Calculated properties

the Cs2KNiF6 (110) surface [Fm-3m] (6.3 Å film) was studied in PBEsol, where its total magnetic moment per atom equals 0.10 μ_B/atom.
the Fe7Si (100) surface [I4/mmm] (9.8 Å film) was studied in LDA, where its total magnetic moment per atom equals 1.78 μ_B/atom.